crystal & space group & system & functional & result \\
\hline
(100)-oriented CoIr2 surface & C2/m & 14.0 Å slab & DFT (PBEsol) & net magnetic moment 0.59 μB/atom \\
(100)-oriented BiIn2Sr surface & Pmmn & 7.3 Å slab & DFT (PBEsol) & surface energy 0.45 J/m2 \\
TaZr2Te6 & C2/m & - & r2SCAN meta-GGA & density of states within about 0.4 eV of the Fermi level 0.441 states/eV per atom \\
CoCuSn2 & P-6m2 & neutral Sn vacancy (next to 6 Co), 32-atom cell, from the pure elements & r2SCAN meta-GGA & formation energy 3.19 eV \\